DFT results

compound	system	method	remark	theoretical mean position of the Se p gap level above E_VBM [eV]	theoretical bottom of the Se p level in the gap, above the valence band edge [eV]	theoretical top of the Se p level in the gap, above the valence band edge [eV]	occupied fraction of the Se p-like level inside the energy gap [%]	Se character of the Se p-like in-gap state [%]
In2O3 (cubic, Ia-3) with 4.17% Se occupancy of the O sublattice (1.9×10²¹ cm⁻³)	periodic array of neutral dopants, at the undoped r2SCAN lattice, no spin-orbit coupling	TASK on r2SCAN geometries	not checked against measurements	0.52	0.14	0.83	100	28